Calculated properties

bare θ-TaN(0001), ending in Ta, S atom (bonded to 3 Ta of the surface) of reacted EtSH (split into C2H5 (on Ta), S (on Ta) and H (on Ta)), coverage 1.12 per nm² by RPBE ΔSCF on r2SCAN+rVV10 geometries (remark: not checked against measurements; the surface is metastable, as it has a lower form; other products may be lower) => core-level S 2p3/2 binding-energy shift (relative to S bonded to H and C in gaseous EtSH, after adding the adsorbate-free surface's work function) -2.65 eV
Ru(0001), with a quarter layer of O in hcp hollows (2×2), S atom (bonded to 3 Ru of the surface) of adsorbed atomic S, coverage 0.99 per nm² by PBEsol ΔSCF on r2SCAN+rVV10 geometries (remark: not checked against measurements) => core-level S 2p3/2 binding-energy shift (relative to S bonded to 2 H in gaseous H2S, after adding the adsorbate-free surface's work function) -3.25 eV